Calculated properties

Calculations on the N2 P1 U2(11-20) surface [P-3m1] (7.5 Å film) with TASK (remark: doubtful) yield a WF of 2.45 eV.